Simulation summary

We ran r2SCAN+rVV10 on TiH2(101) on HfO2(001) [Pbca] and found that its shortest distance across is 1.96 Å and its interface dipole is -0.08 eV.
When Mo3Ge(100) on AuI(001) is calculated with r2SCAN+rVV10, the shortest distance across is 2.64 Å and the interface dipole is -0.99 eV.
We ran r2SCAN+rVV10 on Pt2Si3(10-10) on AgCl(100) and found that its shortest distance across is 2.12 Å and its interface dipole is -0.65 eV.
When Y2Ge2O7(001) on PtS(101) is calculated with r2SCAN+rVV10, the shortest distance across is 2.03 Å.
We ran r2SCAN+rVV10 on I4/m Ti5Te4(110) on P-3m1 Ge2Sb2Te5(0001) and found that its shortest distance across is 2.93 Å and its interface dipole is -0.34 eV.
We ran r2SCAN+rVV10 on V3Sb(110) on cubic CdS(110) and found that its shortest distance across is 2.31 Å and its interface dipole is -1.12 eV.
When Ta3AlC2(0001) on CaNb2O6(010) is calculated with r2SCAN+rVV10, the shortest distance across is 2.07 Å and the interface dipole is 0.66 eV.
When Fm-3m Pt(100) on I-4 ZnGa2Te4(100) is calculated with r2SCAN+rVV10, the shortest distance across is 2.41 Å and the interface dipole is 0.34 eV.
When TaSi2(0001) on Y2SiO5(11-1) is calculated with r2SCAN+rVV10, the shortest distance across is 1.91 Å and the interface dipole is 1.95 eV.
We ran r2SCAN+rVV10 on Ta(110) on P(010) and found that its shortest distance across is 2.44 Å and its interface dipole is 0.76 eV.
When Pt(100) on Ba2NF(10-14) is calculated with r2SCAN+rVV10, the shortest distance across is 1.88 Å and the interface dipole is 3.54 eV.
We ran r2SCAN+rVV10 on Mo2C(101) on InSiTe3(0001) and found that its shortest distance across is 2.46 Å and its interface dipole is -0.60 eV.